Calculated properties

crystal, symmetry, system, method, vacuum work function [eV]
orthorhombic intermetallic Ta11W, Cmmm, "(010) slab, 20.8 Å thick layer", HSE, 4.92